First-principles data

According to PBE0-D3(BJ)//ωB97X-D3(BJ), gaseous Fe(C6H6)(C4H6)⁻ (doublet, anion of: (benzene)(butadiene)iron) (remark: the ion is at best metastable) has an E$_{elec}$(S = 3/2) − E$_{elec}$(S = 1/2) of 0.16 eV.

At the B2GP-PLYP-D3(BJ)//ωB97X-D3(BJ) level, gaseous TaCl2(OH)⁻ (doublet, rearranged, anion of: dichloro(hydroxo)tantalum) shows an E$_{elec}$(S = 3/2) − E$_{elec}$(S = 1/2) of 0.34 eV.

At the PBE0-D3(BJ)//ωB97X-D3(BJ) level, gaseous MnCp(CO)2(NH3)⁻ (doublet, in loosely held pieces, anion of: amminedicarbonyl(cyclopentadienyl)manganese) (remark: the quartet is spin-contaminated, so the true gap may differ much) shows an E$_{elec}$(S = 3/2) − E$_{elec}$(S = 1/2) of 0.58 eV.

According to B2GP-PLYP-D3(BJ)//ωB97X-D3(BJ), gaseous NiH(dmamp)⁺ (doublet, cation of: (1-dimethylamino-2-methyl-2-propoxo)hydridonickel) (remark: spin-contaminated) has an E$_{elec}$(S = 3/2) − E$_{elec}$(S = 1/2) of 0.21 eV.

At the ωB97M-V//ωB97X-D3(BJ) level, gaseous CoCp(py)⁻ (doublet, anion of: (cyclopentadienyl)(pyridine)cobalt) (remark: spin-contaminated) shows an E$_{elec}$(S = 3/2) − E$_{elec}$(S = 1/2) of 0.18 eV.